DFT results

DFT (r2SCAN) gives orthorhombic Pr2WN4 (No. 70) a density of 7.40 g/cm³ and an energy above competing phases of 26 meV/atom.

r2SCAN+U predicts that monoclinic BaCrTeO6 (No. 5) has a volume of 14.8 Å³/atom.

DFT (r2SCAN) predicts that the (001) face of tetragonal Li2SrSnO4 (No. 121) has a surface energy of 0.81 J/m2.

DFT (r2SCAN) gives the (112) surface of Ca4Sb2Te (I-42d) a surface energy of 0.66 J/m2.

DFT (r2SCAN) predicts that the (310) face of tetragonal Ta4CoBe (No. 97) (spin polarization neglected) has a work function of 4.22 eV.

DFT (r2SCAN) gives PbBi2S4 (Pnma) a shear modulus of 19 GPa and a Young's modulus of 49 GPa.

DFT (r2SCAN) gives orthorhombic Y3CdN (No. 74) a bulk modulus of 86 GPa.

DFT (r2SCAN) predicts that monoclinic Re3Ni7 (No. 12) has a density of 13.70 g/cm³, an energy above competing phases of 139 meV/atom, a cohesive energy of 5.43 eV/atom and a states at Fermi level of 0.88 per eV per atom.

DFT (r2SCAN) predicts that the (100) surface of LiMg24Ni7O32 (P4/mmm) has a surface energy of 1.06 J/m2.

QSGW predicts that tetragonal InAlSb2 (No. 115) has a least direct gap by QSGW of 1.55 eV.

HSEsol gives Cs7SrPd4I24 (Fmm2) a largest atomic moment of 0.16 μB and a magnetisation of 0.01 T.

DD-RSH-CAM with spin-orbit coupling predicts that LiAsN2 (Pna21) has a calculated excess of the least direct gap over the band gap by DD-RSH-CAM of 0.20 eV.